Calculated properties

[ωB97X-D3(BJ)] gaseous TaF5(C2H4), name: (ethylene)pentafluorotantalum: largest F–Ta–F bond angle = 168 deg